Within HSE06 hybrid DFT, a C vacancy with added 2 H near the interface of SiO2 on the polar faces of 4H-SiC (3.8 Å into the 4H-SiC from interface 1, the Si face, (0001), of 4H-SiC against SiO2) (remark: one site in one model; this method missed its lab check) is found to have a position of the +2/+1 charge transition level relative to the valence-band maximum of 4H-SiC of 1.39 eV, a position of the +1/0 charge transition level relative to the valence-band maximum of 4H-SiC of 1.53 eV and a position of the 0/-2 charge transition level relative to the valence-band maximum of 4H-SiC of 2.92 eV.